ordered Mg0.5Hg0.5C2N2S2 (I-4), cell parameters taken from CdHgC4N4S4; DFT-r2SCAN; mean distance to the nearest neighbour: 1.467 Å; mean distance from the Mg site to its 4 nearest neighbours: 2.039 Å
AgSc2AsSe2 (I-4m2), on the lattice of AgGa2AsSe2; DFT-r2SCAN; mean distance to the nearest neighbour: 2.496 Å; mean distance from the Sc site to its 4 nearest neighbours: 2.505 Å
N2OZr2 (I4/mmm), +1.6% (001) biaxial strain, out-of-plane dimension fixed; DFT-r2SCAN; mean distance to the nearest neighbour: 2.060 Å; shortest distance from Zr to its first shell of neighbours: 1.976 Å; longest distance from Zr to its first shell of neighbours: 2.187 Å
HfTa2W3C6 (P4/mmm), on the lattice of HfTa2Nb3C6; DFT-r2SCAN; mean distance to the nearest neighbour: 2.232 Å; mean distance from the W site to its 6 nearest neighbours: 2.250 Å
spinel CdIn2O4 (Fd-3m), [001] axis strained by +1%, remaining dimensions unchanged; DFT-HSE06; mean distance to the nearest neighbour: 2.189 Å; shortest distance from Cd to its first shell of neighbours: 2.211 Å; longest distance from Cd to its first shell of neighbours: 2.211 Å
KAuI2 (C2/m), on the lattice of TlAuI2; DFT-r2SCAN; mean distance to the nearest neighbour: 2.720 Å; mean distance from the K site to its 2 nearest neighbours: 3.193 Å
ordered AlP0.8Sb0.2 (R3m), +1% (0001) biaxial strain, out-of-plane dimension fixed; DFT-r2SCAN; mean distance to the nearest neighbour: 2.402 Å; shortest distance from Sb to its first shell of neighbours: 2.565 Å; longest distance from Sb to its first shell of neighbours: 2.662 Å
BrCLaN2 (P21/m), cell parameters taken from LaCN2Cl; DFT-r2SCAN; mean distance to the nearest neighbour: 1.860 Å; mean distance from the Br site to its 16 nearest neighbours: 3.291 Å
ILi6O5P (F-43m), cell parameters taken from Li6PO5Br; DFT-HSE06; mean distance to the nearest neighbour: 1.853 Å; mean distance from the I site to its 12 nearest neighbours: 2.929 Å
Ca4S6ScY (C2/m), cell parameters taken from Ca4YScSe6; DFT-r2SCAN; mean distance to the nearest neighbour: 2.849 Å; mean distance from the S site to its 6 nearest neighbours: 2.903 Å
Bi3Cd3GaIn2S3 (Cm), cell parameters taken from Cd3In2GaSb3S3; DFT-r2SCAN; mean distance to the nearest neighbour: 2.540 Å; mean distance from the Bi site to its 4 nearest neighbours: 2.765 Å
GaAlN2 (R-3m), +2.4% uniaxial strain along [11-20], other dimensions held; DFT-r2SCAN; mean distance to the nearest neighbour: 2.051 Å; shortest distance from N to its first shell of neighbours: 2.035 Å; longest distance from N to its first shell of neighbours: 2.120 Å
C (Fd-3m), +3% shear strain between [110] and [001]; DFT-r2SCAN; mean distance to the nearest neighbour: 1.523 Å; shortest distance from C to its first shell of neighbours: 1.523 Å; longest distance from C to its first shell of neighbours: 1.564 Å
As2CuIn3S2 (P-4m2), cell parameters taken from CuIn3P2S2; DFT-r2SCAN; mean distance to the nearest neighbour: 2.452 Å; mean distance from the As site to its 4 nearest neighbours: 2.570 Å
ordered Ti0.5Hf0.5CuGe2 (P4mm), cell parameters taken from TiTaCu2Ge4; DFT-r2SCAN; mean distance to the nearest neighbour: 2.541 Å; mean distance from the Hf site to its 12 nearest neighbours: 2.865 Å
Ba2AuSb (P4/mmm), on the lattice of Sr2AuSb; DFT-PBEsol; mean distance to the nearest neighbour: 3.362 Å; mean distance from the Ba site to its 8 nearest neighbours: 3.362 Å